* 4H-silicon carbide (P6₃mc, #186), B–B defect pair (B_C–B_Si), 4H polytype, charge 0, on the C site with 4 Si at 1.89 Å and the Si site with 4 C at 1.89 to 1.90 Å, atom: B with 3 C at 1.64 to 1.65 Å, part of the defect: r2SCAN ΔSCF (remark: such values missed their lab check, which had only other elements) B 1s core-level binding energy shift relative to substitutional B on the Si site in charge state -1 0.88 eV, initial-state term of ΔEB(B 1s) (reference: B on the Si site, defect charge -1) 0.90 eV, final-state component of the B 1s CLS (vs. B_Si with q = -1) -0.02 eV